DFT results

formula & symmetry & case & method & result \\
\hline
cubic Sn$_{2}$Sc$_{6}$N & Fm$\bar{3}$m & (111) face, 15.4 Å film & r²SCAN+D3(BJ)-ATM & work function 3.83 eV \\
Ni2Au3CuSn6 & P-3m1 & - & BLYP & density of states within about 0.4 eV of the Fermi level 0.408 states/eV per atom \\